rev-vdW-DF2 gives the reaction Ni(dmap)2* → Ni(dmap)* + dmap* on Ni/Si-terminated NiSi(111) precovered with 7.8 Ni per nm² (1.54 nm² cell, dmap: 1-dimethylamino-2-propoxide) (remark: the barrier may be too high, as the path starts above the reactants' lowest state; DFT didn't follow the whole path) a Ni-O distance in the transition state (breaking bond) of 1.97 Å, a magnitude of the transition state's imaginary frequency (rigid slab) of 53 cm-1, a net Bader charge on the adsorbate in the transition state of -0.66 e and a zero-point correction to the forward barrier of -0.04 eV.